First-principles data

RPBE//rev-vdW-DF2 predicts that the reaction HfCpNCl* → HfCpN* + Cl* on Hf/N-terminated HfN(100) has an activation barrier from the adsorbed reactant of 0.77 eV. harmonic transition-state theory on r2SCAN+rVV10//rev-vdW-DF2 predicts that the reaction H₂O* + O* → 2 OH* on Ir(211) precovered with 9.1 O per nm² (surface cell area 1.09 nm²) (remark: the same calculation in rev-vdW-DF2 missed its lab check on clean surfaces' barriers; the layer rearranges into a higher form than its reference, and a lower one may exist; the layer has a lower arrangement that the search missed; the search may have missed a lower arrangement of the layer) has a log10 of the forward rate constant in s⁻¹ (200 °C, per site at unit coverages) of 11.2, a log10 of the forward rate constant in s⁻¹ (300 °C, per site at unit coverages) of 11.5, a log10 of the forward rate constant in s⁻¹ (400 °C, per site at unit coverages) of 11.7 and a log10 of the backward rate constant in s⁻¹ (300 °C, per site at unit coverages) of 12.0. r²SCAN predicts that a complex of fluorine replacing oxygen and calcium replacing aluminum in α-Al₂O₃ (net charge -2 e) (remark: such values missed their lab check) has an initial-state O 1s binding-energy shift from the perfect crystal (one atom 2.4 Å from the defect's centre, the lower in value of 2 sorts there) of -1.82 eV, an initial-state O 1s binding-energy shift from the perfect crystal (one atom 2.4 Å from the defect's centre, the higher in value of 2 sorts there) of -1.21 eV, an initial-state O 1s binding-energy shift from the perfect crystal (one atom 2.7 Å from the defect's centre, the lower in value of 2 sorts there) of -1.47 eV, an initial-state O 1s binding-energy shift from the perfect crystal (one atom 2.7 Å from the defect's centre, the higher in value of 2 sorts there) of -1.17 eV, an initial-state O 1s binding-energy shift from the perfect crystal (one atom 2.8 Å from the defect's centre) of -1.00 eV and an initial-state O 1s binding-energy shift from the perfect crystal (one atom 3.1 Å from the defect's centre, the 3rd highest in value of 3 sorts there) of -1.44 eV. finite-field PBEsol gives those unreacted O-H bonds that were held in place (5 per cell) around the step O-SiMe3* + MgCp2 → O-Mg(C5H5)* + Si(C5H5)Me3 (earlier: SiMe3(NMe2) binds at O-H and loses NMe2 as HNMe2) on α-cristobalite SiO2(101) with 4.9 single silanols per nm² (1.6 nm² cell) (remark: not checked against measurements; the product may have lower forms; each bond is taken as a local mode) a summed infrared intensity of their stretches (after the step, field normal to the surface) of 25 km/mol.